Within r2SCAN, LaPt₂Ge₂ in P2₁/c, no. 14 is found to have a density of 11.46 g/cm³, an energy relative to competing phases of -70 meV atom⁻¹, a cohesive energy of 5.65 eV/atom and a DOS at EF of 0.38 per eV per atom.
Within PBEsol, Co₄AlGe₃ in R3, no. 146 is found to have an average energy of a set of vacancies of 1.09 eV.
CaTi2Rh3 in P4/mmm was studied in r2SCAN, where its incompressibility equals 131 GPa.
Within TDDFT on the F centre (PBE0, in an embedded cluster), NaMgF3 in Pnma is found to have an average TD-DFT excitation energy of the F-center absorption band of 5.00 eV, a position of the lowest-energy component of the F-center band from time-dependent DFT of 4.783 eV and a splitting of the F-center band components at the TD-DFT level of 0.51 eV.
Within r2SCAN, a (02-21)-oriented surface of ZrTi₂Ni₉ in R-3m, no. 166 (ISPIN = 1) is found to have a work function φ of 4.5 eV.
Within r2SCAN, a neutral N vacancy in Ti4C3N in Pm-3m (N-rich) is found to have an E_form of 3.0 eV.
Ni₃RuGe₄ in Pm, no. 6 was studied in r2SCAN, where its E_f equals -0.3 eV/atom.
A (114)-oriented surface of ZrIn₃ in I4/mmm, no. 139 (slab: large) was studied in r2SCAN, where its E_ads(F) from r2SCAN equals -1.927 eV.
Within r2SCAN, Dy4Ni3Ge in Pmm2 is found to have an average volume per atom of 20 A^3/atom.
CaMg₂₈Cr₂SnO₃₂ in Fmm2, no. 42 was studied in HSE06 (remark: the magnetic order is undecided), where its net spin moment equals 0.1 μB per atom.
Within r2SCAN, Nb2Mn3Al in P63/mmc is found to have an average volume per atom of 15 A^3/atom.
CdZrF₆ in R-3, no. 148 (ISPIN = 1) was studied in r²SCAN+rVV10, where its E_f equals -3.4 eV/atom.
Within r2SCAN, Zn₂Al₂S₅ in P2₁, no. 4 is found to have an E_f of -1.1 eV/atom.
Within r2SCAN, a (021)-oriented surface of Ac₇Rh₅ in Cmcm, no. 63 is found to have a work function φ of 2.4 eV.
A (110)-oriented surface of Mo₂IrB₂ in Pnnm, no. 58 was studied in r2SCAN, where its work function φ equals 4.5 eV.
Within r²SCAN+rVV10, the (001) surface of Ca2LaSnN in P4/mmm is found to have a surface energy σ of 1.1 J/m^2.
Within r2SCAN, Cd₄SeS₃ in P-43m, no. 215 is found to have an E_f of -0.8 eV/atom.
A (01-13)-oriented surface of HgCd₂Te₃ in P3m1, no. 156 was studied in r²SCAN+rVV10 (remark: perhaps lowered by a distortion), where its surface energy σ equals 0.4 J/m^2.
Within HSE06, BiAsTeSe2 in R3m is found to have a calculated minimum direct band gap of 0.69 eV and a calculated band gap including spin-orbit coupling of 0.24 eV.
Within r2SCAN, Ti₃SiC in Pm-3m, no. 221 is found to have a net spin moment of 0.0 μB per atom.
LiNb3O8 in P21/c was studied in r2SCAN, where its E_f equals -2.9 eV/atom.
Within r2SCAN, TiNi₂Cu in Pmmn, no. 59 is found to have a density of 8.05 g/cm³, an energy relative to competing phases of 23 meV atom⁻¹, a cohesive energy of 4.80 eV/atom and a DOS at EF of 0.51 per eV per atom.
Within r2SCAN, Ga₈O₅(BO₄)(BO₃)₃ in Cm, no. 8 is found to have a modulus of elasticity in shear of 70 GPa and an elastic modulus (E) of 182 GPa.
Within r²SCAN+rVV10, KNd₂NbO₆ in C2/m, no. 12 is found to have an E_f of -3.3 eV/atom.
Within HSE06, SrBe(PO₄)F in P2₁/c, no. 14 is found to have a calculated band gap of 8.1 eV.
A (110)-oriented surface of CaB₆ in Pm-3m, no. 221 was studied in r2SCAN, where its surface energy σ equals 2.3 J/m^2.
Within r²SCAN+rVV10, TlTe₂ in Cmcm, no. 63 is found to have an incompressibility of 29 GPa.
NaIn₇Si₄F₂₄ in P-43m, no. 215 was studied in PBE0, where its average volume per atom equals 17 A^3/atom.
Within r²SCAN+rVV10, a (100)-oriented surface of CsAg₂BiS₃ in P2₁/c, no. 14 is found to have an ionisation energy of 5.2 eV.
Within the study of a defect in HSE06 (with r²SCAN's lattice and size correction), Cr on Ga's site in Ga7AlP8 in F-43m is found to have a donor level below the CBM (HSE06) of 1.97 eV, a defect acceptor ionization energy EA − EV calculated with HSE06 of 1.08 eV and a deepest defect level from the nearest band edge (HSE06) of 1.08 eV.
Ag₁₆Hg₇FeSn₈Se₃₂ in Cm, no. 8 was studied in HSE06, where its calculated band gap equals 0.5 eV.
Ca₂CuO₃ in Immm, no. 71 was studied in r²SCAN+rVV10, where its E_f equals -2.5 eV/atom.